Simulation summary

* orthorhombic Fr2RbBiH3F3 (Fmm2): hybrid DFT (HSE06) (remark: doubtful: the cell and its end members may not have kept one structure) energy of mixing from Fr2RbBiF6 and Fr2RbBiH6 in the Fm-3m structure 7.958 meV/atom